α-ZrSi (Pnma, orthorhombic) by DFT-PBEsol => shear modulus 100 GPa, Young's modulus 246 GPa
hexagonal Mn2GeC (P6_3/mmc, hexagonal), (10-12) facet by DFT-r2SCAN => work function 4.12 eV